DFT results

## orthorhombic LaGeSi [Imma]
r2SCAN results
ε1 at 633 nm: -5.0
dielectric loss factor ε″ at 633 nm wavelength: 17